Simulation summary

| compound | space group | case | method | remark | result |
|---|---|---|---|---|---|
| MnCoRu4Sb2 | P4/mmm | 1 + 1 superlattice | r2SCAN | - | density of states within about 0.4 eV of the Fermi level 0.548 states/eV per atom; spin polarisation near the Fermi level 59.27 %; largest spin moment on one atom 3.697 μB |
| LuNbCo₄ | F-43m | - | LDA | - | density of states within about 0.4 eV of the Fermi level 1.258 states/eV per atom |
| Ga₆N₃P₂As | Pm | - | WC | - | density of states within about 0.4 eV of the Fermi level 0.033 states/eV per atom |
| Sn₃Te | P4/mmm | - | PBEsol+D3(BJ)+SOC | doubtful | density of states within about 0.4 eV of the Fermi level 0.485 states/eV per atom |
| Hf4Au2AlIn | P4/mmm | 1 + 1 superlattice | HSE06 | - | density of states within about 0.4 eV of the Fermi level 0.648 states/eV per atom |
| Ni4CuAu | P-3m1 | 1 + 1 superlattice | r2SCAN+SOC | - | density of states within about 0.4 eV of the Fermi level 0.901 states/eV per atom; largest spin moment on one atom 0.754 μB; largest orbital moment on one atom, in size 0.053 μB |
| La₂NiPtGe₄ | Amm2 | 1/1 superlattice | r2SCAN | - | density of states within about 0.4 eV of the Fermi level 0.396 states/eV per atom |
| MoWNi₆ | P4/mmm | 1/1 superlattice | PBEsol | - | density of states within about 0.4 eV of the Fermi level 1.532 states/eV per atom |
| LaNiSiN | P4/nmm | - | r2SCAN | - | density of states within about 0.4 eV of the Fermi level 0.434 states/eV per atom |
| YLu | P-6m2 | 3/3 superlattice | r2SCAN-L | - | density of states within about 0.4 eV of the Fermi level 1.624 states/eV per atom |
| La₂Au₈InAg | P-4m2 | 1/1 superlattice | mTASK | - | density of states within about 0.4 eV of the Fermi level 0.395 states/eV per atom |
| ZrPd₂Zn | P6₃/mmc | - | r2SCAN | - | density of states within about 0.4 eV of the Fermi level 0.527 states/eV per atom |